Simulation summary

[r2SCAN+rVV10] C10H9BrN2O3 (space group P-1): 2p orbital population per N atom (occupied states) = 3.1, nitrogen 2p band centre (filled states only, valence band top at zero) = -5.71 eV, 4p orbital population per Br atom (occupied states) = 5.0, bromine 4p band centre (filled states only, valence band top at zero) = -2.59 eV